formula & space group & case & method & calculated smallest direct gap [eV] \\
\hline
NaP2BiSe6 & P21 & +1% biaxial strain in the (001) plane, other dimensions held & HSE06@PBE & 2.607 \\